Simulation summary

amorphous In-Ga-Zn oxide (In:Ga:Zn = 1:2:1), O atom (bonded to 3 Ga; 3.59 Å from the defect) at interstitial H (charge -1; as a hydroxyl; nearest metals Ga at 2.4 Å, Zn at 2.6 Å, In at 3.0 Å, Ga at 3.1 Å and Ga at 3.5 Å) by r²SCAN (remark: such values missed their lab check; a learned potential made the glass; it may ionize in a larger cell; metals trap two of the electrons, and in HSE06 such forms are almost never as stable as charge +1) -> oxygen-17 quadrupolar coupling C_Q 4.42 MHz, EFG asymmetry parameter η 0.56
non-crystalline Ga-Zn oxide of metal composition Ga:Zn = 2:1, O atom (bonded to 2 Ga and 1 Zn; 2.82 Å from the defect) at an O vacancy (charge +2; the missing O was bonded to 2 Ga and 1 Zn; nearest metals Ga at 2.3 Å, Ga at 2.5 Å, Ga at 2.6 Å, Zn at 3.1 Å and Ga at 3.4 Å) by LAK on r2SCAN geometries (remark: such values missed their lab check; a learned potential made the glass) -> oxygen-17 quadrupolar coupling C_Q 5.92 MHz
In-Ga-Zn oxide (amorphous, 1:4:1 metal atomic ratio), O atom (bonded to 3 Ga at 1.85 to 2.09 Å) (the higher in coupling of 2 such), quenched structure 8, no defects by r²SCAN (remark: such values missed their lab check; a learned potential made the glass) -> oxygen-17 quadrupolar coupling C_Q 4.37 MHz, EFG asymmetry parameter η 0.28
amorphous In-Ga-Zn oxide (In:Ga:Zn = 2:3:1), O atom (bonded to 1 In and 2 Ga at 1.85 to 2.23 Å), defect-free, quenched sample 4 by r²SCAN (remark: such values missed their lab check; a learned potential made the glass) -> oxygen-17 quadrupolar coupling C_Q 4.56 MHz, EFG asymmetry parameter η 0.69